Calculated properties

- orthorhombic Ge$_{2}$N$_{2}$O (Cmc2$_{1}$, #36): PW91 hole conductivity effective mass (directional harmonic mean) 1.492 m_0
- rhombohedral BaTiO$_{3}$, +3% biaxial strain in the (0001) plane: WC (remark: doubtful: the result may have an error that comes from the set-up or the analysis) hole conductivity effective mass (directional harmonic mean) 1.325 m_0
- SnGe2SiO8 (C2/m), +1% biaxial strain in the (001) plane: r2SCAN hole conductivity effective mass (directional harmonic mean) 1.413 m_0, strain energy 2.357 meV per atom, average in-plane stress (tensile positive) 4.291 GPa
- trigonal ScInGa$_{2}$O$_{6}$ (P$\bar{3}$m1, #164): LDA hole conductivity effective mass (directional harmonic mean) 2.058 m_0
- tetragonal Cu$_{2}$GaAlSe$_{4}$ (I$\bar{4}$, #82), +3% uniaxial strain along [100], other dimensions held: GLLB-SC hole conductivity effective mass (directional harmonic mean) 0.299 m_0
- monoclinic W$_{2}$MoS$_{5}$Se (Cm, #8), -2% uniaxial strain along [010]: GFN1-xTB (tight binding) (remark: doubtful) hole conductivity effective mass (directional harmonic mean) 1.182 m_0
- Pb3Zr2TiO9 (Pm): PBE hole conductivity effective mass (directional harmonic mean) 0.543 m_0
- trigonal ordered In$_{0.5}$Sc$_{0.5}$N (P3m1, #156): PBE (remark: doubtful) hole conductivity effective mass (directional harmonic mean) 0.602 m_0